crystal & system & theory & Si-C distance (bond to the leaving group) [Å] & magnitude of the imaginary frequency [cm-1] \\
\hline
the second transition state in the aqueous oxidation of the Si-C bond of Si(OH)F2-CH3 (a cluster model of a low-k organosilicate) by H2O2 & 3 further explicit waters, etchant at 1 mol/L, multistep oxidation; at this point: C-O forms, Si-C breaks, O-O breaks and H transfer & B3LYP-D4/C-PCM & 2.012 & 530 \\